Computed values

Q: What does r²SCAN+rVV10 give for charge-compensated Mn-doped tetragonal Hf0.5Zr0.5O2 (P42/nmc) with Mn on 9.38% of cation sites and vacancies on 4.69% of O sites (σ = 0, single SQS configuration, Zr15Hf14Mn3O61) (remark: not checked against measurements; the tetragonal cell is distorted, and is tetragonal only on average)?
A: The mean electronic dielectric constant is 4.86.

Task: estimate the r²SCAN+rVV10 result for a free-standing (001) film of 6 cation layers cut from polar orthorhombic (Pca21) Hf0.5Zr0.5O2 (polar axis c, Hf and Zr in alternate planes, with 1 × (O added as a peroxide) on each face per 26 Å² cell, faces named by its polarization as cut) (remark: not checked against measurements; the film left that phase as it relaxed, and what it became depends on the search).
Answer: average cation Bader charge in cation layer 1 (counted from the positive polar surface) 2.62 e, average cation Bader charge in cation layer 2 (counted from the positive polar surface) 2.66 e, average cation Bader charge in cation layer 3 (counted from the positive polar surface) 2.66 e, average cation Bader charge in cation layer 4 (counted from the positive polar surface) 2.66 e, average cation Bader charge in cation layer 5 (counted from the positive polar surface) 2.66 e and average cation Bader charge in cation layer 6 (counted from the positive polar surface) 2.62 e

Task: estimate the RPBE result for Ti substituting for Si at the (131) twin boundary in C54 TiSi2 (1.37 solute atoms per nm², with a the shortest axis and c the longest) (remark: not checked against measurements).
Answer: ΔE_seg, most stable site, referenced to the like site in bulk TiSi2 (negative for binding) -0.91 eV

Task: estimate the LAK + Boltzmann transport with a constant mean free path result for Nb4CoP (P4/mcc, #124) (crystal structure from r2SCAN) (remark: not checked against measurements).
Answer: transverse orbital magnetoresistance ratio averaged over three axes for field times mean free path of 100 T nm 4.3 %, transverse orbital magnetoresistance ratio averaged over three axes for field times mean free path of 1000 T nm 110 %, orbital Δρ/ρ (B ∥ I, three-axis average, Bℓ = 100 T nm) 1.7 % and orbital Δρ/ρ (B ∥ I, three-axis average, Bℓ = 1000 T nm) 21 %

Task: estimate the r2SCAN meta-GGA result for an In atom (neighbours O at 2.09, 2.13, 2.15, 2.24, 2.25 and 2.26 Å; nearest metal Ga at 2.89 Å; 2.22 Å from the defect) at an O vacancy (charge +2; the missing O was bonded to 3 In; nearest metals In at 2.2 Å, In at 2.3 Å, In at 2.4 Å, Zn at 2.8 Å and Ga at 3.4 Å) in amorphous InGaZnO4 (cooled at 3 K/ps) (remark: such values missed their lab check, which had only other elements; a learned potential made the glass; includes a lasting rearrangement of the glass; the sign means little, as η is near 1).
Answer: ¹¹⁵In NMR quadrupolar coupling parameter C_Q -195 MHz and EFG asymmetry parameter η 0.91

Q: What does RPBE//rev-vdW-DF2 give for the (112) facet of tetragonal WSi2, Si-terminated, with adsorbed N(CH3)2 (in-plane cell area 1.24 nm²) (remark: not checked against measurements; the surface itself rearranges)?
A: The E_f/adsorbate (mean) at 5.6 per nm², gas references CH4, NH3 and H2 is 2.43 eV and the E_f/adsorbate (mean) at 6.4 per nm², gas references CH4, NH3 and H2 is 2.83 eV.

Q: What does HSE06 hybrid DFT give for a vanadium-for-aluminum substitution in α-Al2O3 (R-3c, #167) (remark: this method missed its lab check)?
A: The upper limit of the stable charge-state range is 2 e and the minimum stable charge q_min is -1 e.

Q: What does r²SCAN+rVV10 give for charge-compensated B-doped tetragonal HfO2 (P42/nmc) with B on 12.5% of cation sites and vacancies on 3.12% of O sites (σ = 0, single SQS configuration, Hf28B4O62) (remark: the tetragonal cell is distorted, and is tetragonal only on average; the cell is held, and may deform if free)?
A: The effective polar phonon wavenumber is 233 1/cm.

Q: What does harmonic transition-state theory on rev-vdW-DF2 give for the reaction CN* → C* + N* on Si-terminated TiSi(210) (axes b < c < a) (remark: this method missed its lab check on barriers)?
A: The 200 °C forward rate constant, log10(k/s⁻¹) is -3.3, the 300 °C forward rate constant, log10(k/s⁻¹) is -0.5 and the 400 °C forward rate constant, log10(k/s⁻¹) is 1.5.

Task: estimate the binary-encounter-Bethe (BEB) theory on Hartree-Fock orbitals with an ωB97M-V threshold result for gaseous HfF2 (name: hafnium difluoride) (remark: not checked against measurements; Hartree-Fock's electronic state may differ from DFT's; the spin-orbit correction may lower a closed shell slightly too much).
Answer: Maxwellian electron-impact ionization rate coefficient at Te = 2 eV 6.2e-16 m³/s, Maxwellian electron-impact ionization rate coefficient at Te = 3 eV 3.2e-15 m³/s, Maxwellian electron-impact ionization rate coefficient at Te = 5 eV 1.4e-14 m³/s and Maxwellian electron-impact ionization rate coefficient at Te = 10 eV 5.2e-14 m³/s

Task: estimate the PBEsol ΔSCF on r²SCAN+rVV10 geometries result for a C atom (bonded to 3 H and C) of intact adsorbed EtSH on Si-terminated bare CoSi2(111) surface (outermost trilayer Si-Co-Si) (at a coverage of 0.91/nm²) (remark: not checked against measurements; the hole is probably overscreened in this small cell; a charge-transfer final state, so the main line may lie higher).
Answer: core-level C 1s binding-energy shift (relative to C bonded to 3 H and C in gaseous EtSH, after adding the adsorbate-free surface's work function) -0.35 eV

Task: estimate the PBEsol on r²SCAN+rVV10 geometries result for a Pca2_1 HfO2 (011) slab in vacuum (8 cation layers) (polar axis c, in-plane lattice relaxed, with areas as cut, with 1 × (OH⁻ added on the positive face and H⁺ added on the negative face) per 37 Å² cell) (remark: not checked against measurements; rough, as the bare film leaves this phase).
Answer: reaction energy relative to the bare film per pair of charges added to the surfaces, with uptake of H2O (negative if favorable) 0.472 eV

Q: What does HSE06 (partly with r²SCAN force constants) + T-matrix and Boltzmann transport give for a zinc-for-carbon substitution in 4H-SiC (4H, C(h) site, neutral charge state, 2 unpaired electrons, directionally averaged) (remark: the same calculation in r2SCAN missed its lab check; leaves out scattering by the defect's spin or reorientation; may not be converged in the phonon mesh; from a small supercell, whose images affect the defect strongly)?
A: The defect density required to reduce the lattice thermal conductivity by 10% at room temperature is 9.7e+17 cm^-3 and the defect density required to reduce the lattice thermal conductivity by 50% at room temperature is 2.3e+19 cm^-3.

Task: estimate the DFT (PBEsol) result for randomly distributed substitutional P on Si sites in CoSi (P213, #198) (c = 3.1/100 per lattice site, or 6% relative to Si sites only).
Answer: ρ 6.89 g cm⁻³ and relative volume difference from the pristine crystal with the same number of sites (uncertain by 0.5 percentage points or more) -0.3 %

Task: estimate the DD-PBE0 on HSE06 geometries result for a missing hafnium atom in HfSiO4 (I41/amd, #141) (charge -3, spin 1/2, about Cs symmetry, nucleus: Si with 4 O at 1.58 to 1.66 Å, 3.24 Å from the atom with the most spin) (remark: this charge is never the stable one).
Answer: spin density integrated over the atom's Voronoi cell 0.000 electrons

Q: What does ωB97X-D3(BJ) give for gaseous Zr(NMe2)(OH)⁻ (doublet, anion of: (dimethylamido)(hydroxo)zirconium)?
A: The Hirshfeld charge q(Zr) is -0.23 e, the Hirshfeld charge on the NMe2 ligand is -0.44 e, the Hirshfeld charge on the OH ligand is -0.32 e, the Hirshfeld Nα − Nβ for the Zr atom is 0.99, the dimethylamido ligand spin population from Hirshfeld analysis is 0.01 and the Hirshfeld spin density on the hydroxide ligand is 0.00.